{"compound": "Zr₂HfTiO₈", "space_group": "Immm", "method": "GGA-PBE", "energy relative to the composition-weighted average of ZrTiO₄ and ZrHfO₄ in their Cmmm forms [meV per atom]": 1.787}